Simulation summary

O_i at the pure edge dislocation, b = (1/2)⟨110⟩, in metallic silver in Fm3̄m (b = 1/2⟨110⟩, line direction ⟨112⟩, slip plane (111), defect spacing of 9.9 Å along the line) was studied in r2SCAN on PBEsol geometries (remark: this method missed its lab check), where its binding energy to the dislocation (positive = attractive) equals 0.39 eV.

Co_i at the 30° Shockley partial in germanium in Fd3̄m (Burgers vector 1/6⟨112⟩, line along ⟨110⟩, glide plane (111), core structure: glide set, with its core atoms paired along the line, one defect per 16.1 Å of line) was studied in r²SCAN (remark: this method missed its lab check in Si), where its defect–dislocation binding energy at EF = EV + 0.09 eV, positive for attraction equals 0.45 eV and its defect–dislocation binding energy at EF = EV + 0.23 eV, positive for attraction equals 0.55 eV.

Na_i at the 30° Shockley partial in elemental silicon in Fd3̄m (Burgers vector 1/6⟨112⟩, line along ⟨110⟩, glide plane (111), core structure: glide set, with its core atoms paired along the line, one defect per 15.4 Å of line) was studied in dielectric-dependent r2SCAN hybrid on r2SCAN geometries (remark: the same calculation in r2SCAN missed its lab check), where its defect–dislocation binding energy for q = +1, positive for attraction equals 1.75 eV.

Within dielectric-dependent r2SCAN hybrid on r2SCAN geometries, In substituting for Si at the C core of a 90° Shockley partial in carborundum in F4̄3m (Burgers vector 1/6⟨112⟩, line along ⟨110⟩, glide plane (111), core structure: glide set, with the double-period reconstruction, one defect per 12.3 Å of line) (remark: the same calculation in r2SCAN missed its lab check in Si) is found to have a defect–dislocation binding energy for q = -1, positive for attraction of 1.22 eV.

Within RPBE on PBEsol geometries, W on Zr's site at the prismatic ⟨a⟩ edge dislocation in Zr in P63/mmc (Burgers vector 1/3⟨11-20⟩, line along [0001], glide plane (1-100), one defect per 10.2 Å of line) (remark: the same calculation in r2SCAN missed its lab check in other metals) is found to have a binding energy to the dislocation (positive = attractive) of 0.96 eV.

Within r2SCAN on PBEsol geometries, Nb solute substituting for Pt at the edge dislocation with Burgers vector 1/2⟨110⟩ in platinum in Fm3̄m (b = 1/2⟨110⟩, line direction ⟨112⟩, slip plane (111), defect spacing of 9.6 Å along the line) (remark: this method missed its lab check in other metals) is found to have a binding energy to the dislocation (positive = attractive) of 0.07 eV.

Interstitial O at the threading screw (c-type) dislocation in AlN in P63mc (Burgers vector [0001], line along [0001], lowest core structure found, one defect per 10.0 Å of line) was studied in dielectric-dependent r2SCAN hybrid on r2SCAN geometries (remark: the same calculation in r2SCAN missed its lab check in Si), where its defect–dislocation binding energy for q = 0, positive for attraction equals 6.44 eV.

Within GGA-PBEsol, substitutional V on the Al site at the 1/2⟨110⟩ 60° dislocation in aluminium in Fm3̄m (b = 1/2⟨110⟩, line direction ⟨110⟩, slip plane (111), defect spacing of 8.5 Å along the line) (remark: the same calculation in r2SCAN missed its lab check) is found to have a binding energy to the dislocation (positive = attractive) of 0.03 eV.